LDA run on tetragonal Pb2InSbO6 (#123) finished: harmonic mean of the directional hole effective masses = 0.646 m0
PBE run on cubic perovskite MgTiO3 (remark: doubtful) finished: harmonic mean of the directional hole effective masses = 1.438 m0
PBE0@PBE run on rhombohedral ordered Na0.25Li1.75O (#166) finished: calculated lowest direct band-gap energy E_dir = 4.646 eV
PBE run on monoclinic ordered Sc0.5Al0.5N (#8), on the lattice of ScGaN2 finished: calculated electronic band gap = 2.46 eV